Simulation summary

Task: estimate the RPBE result for ordered Sc0.6In0.4N [I4/mmm] (remark: doubtful).
Answer: harmonic mean of the directional hole effective masses 0.393 m_e

Q: What does r2SCAN meta-GGA give for CdSiAs2 [I-42d] (on the lattice of ZnSiAs2)?
A: The harmonic mean of the directional hole effective masses is 0.212 m_e.

Q: What does GLLB-SC give for Rb4Si2GeCS2 [Cm] (+2.4% uniaxial strain along [100], other dimensions held) (remark: doubtful)?
A: The harmonic mean of the directional hole effective masses is 2.109 m_e.

Q: What does DFT (PBEsol) give for cotunnite (lead chloride) [Pnma]?
A: The harmonic mean of the directional hole effective masses is 3.311 m_e.